triclinic Ge3PO4F3 (space group #1) by PBEsol => mean electronic relative permittivity 3.082, long-wavelength refractive index (mean over directions) 1.756
monoclinic BaSrNH (space group #8) by PBEsol => mean electronic relative permittivity 7.114, long-wavelength refractive index (mean over directions) 2.667
monoclinic ordered SnGe0.5Si1.5N4 (space group #9) by r2SCAN+D3(BJ) => mean electronic relative permittivity 4.683, long-wavelength refractive index (mean over directions) 2.164
rhombohedral BaMgSe2O8 (space group #148) by PBEsol => mean electronic relative permittivity 3.172, long-wavelength refractive index (mean over directions) 1.781, birefringence (extraordinary less ordinary index) -0.062
orthorhombic InAl2NP2 (space group #44) by SG4 (remark: doubtful) => mean electronic relative permittivity 8.953, long-wavelength refractive index (mean over directions) 2.992
orthorhombic NaLi2Lu3Rh3Sb3 (space group #44) by PBEsol (remark: doubtful) => mean electronic relative permittivity 20.47, long-wavelength refractive index (mean over directions) 4.524
monoclinic CaMg2Hg3O6 (space group #12) by r²SCAN => mean electronic relative permittivity 4.510, long-wavelength refractive index (mean over directions) 2.124
tetragonal Ca2ZnN2 (space group #139) by PBEsol (remark: doubtful) => mean electronic relative permittivity 6.454, long-wavelength refractive index (mean over directions) 2.540
orthorhombic In2Ga3P3S3 (space group #25) by PBEsol (remark: doubtful) => mean electronic relative permittivity 8.288, long-wavelength refractive index (mean over directions) 2.879
cubic Ca2ScTaO6 (space group #225) by PBEsol => mean electronic relative permittivity 4.792, long-wavelength refractive index (mean over directions) 2.189, birefringence (extraordinary less ordinary index) 0.000
B1 strontium monotelluride by PBEsol => mean electronic relative permittivity 6.235, long-wavelength refractive index (mean over directions) 2.497, birefringence (extraordinary less ordinary index) 0.000; vs measured: refractive index = 2.41 (at 589 nm)
tetragonal ScSiGeTaO8 (space group #119) by PBEsol => mean electronic relative permittivity 4.560, long-wavelength refractive index (mean over directions) 2.135, birefringence (extraordinary less ordinary index) 0.077
YLuF6 (space group Fm-3m) by PBEsol => mean electronic relative permittivity 2.008, long-wavelength refractive index (mean over directions) 1.417, birefringence (extraordinary less ordinary index) 0.000
BaTeI (space group Immm) by EV93 => mean electronic relative permittivity 4.367, long-wavelength refractive index (mean over directions) 2.090
RbKNaReO4 (space group I-4) by PBEsol => mean electronic relative permittivity 3.247, long-wavelength refractive index (mean over directions) 1.802
monoclinic ordered Sn0.25Ge0.5Si0.25O2 (space group #10) by PBEsol => mean electronic relative permittivity 4.317, long-wavelength refractive index (mean over directions) 2.078